Calculated properties

[hybrid DFT (HSE06)] monoclinic HfO2 (space group P2_1/c, No. 14), F incorporated on the O sublattice neighboring Ca incorporated on the Hf sublattice, charge 0, spin 1/2, on the O site with 3 Hf at a mean 2.08 Å, about C1 symmetry, nucleus: Hf with 7 O at 2.02 to 2.34 Å, 2.04 Å from the atom with the most spin (remark: this charge is never the stable one; the isotropic part lacks core polarization): isotropic ¹⁷⁷Hf hyperfine coupling a = -26.8 MHz, axial ¹⁷⁷Hf hyperfine coupling b (A∥ = a + 2b) = -1.08 MHz
[PBEsol on HSE06 geometries] ordered Hf0.5Zr0.5O2 (space group Pc, No. 7), Y incorporated on the Hf sublattice neighboring F incorporated on the O sublattice, polar orthorhombic phase, Hf and Zr in alternate (001) planes, charge +1, spin 1/2, on the O site with 2 Hf and 1 Zr at a mean 2.11 Å, about C1 symmetry, nucleus: Hf with 7 O at 2.00 to 2.25 Å, 3.13 Å from the atom with the most spin (remark: a lower, rearranged state exists; the isotropic part lacks core polarization): isotropic ¹⁷⁷Hf hyperfine coupling a = -5.80 MHz, axial ¹⁷⁷Hf hyperfine coupling b (A∥ = a + 2b) = 0.31 MHz
[hybrid DFT (HSE06)] hafnon (HfO4Si), vanadium incorporated on the Hf sublattice, charge -1, spin 1, about Cs symmetry, nucleus: Hf with 8 O at 2.10 to 2.29 Å, 3.52 Å from the atom with the most spin (remark: hardly checked against measurements for such a metal; the isotropic part lacks core polarization): isotropic ¹⁷⁷Hf hyperfine coupling a = 2.97 MHz, axial ¹⁷⁷Hf hyperfine coupling b (A∥ = a + 2b) = 0.20 MHz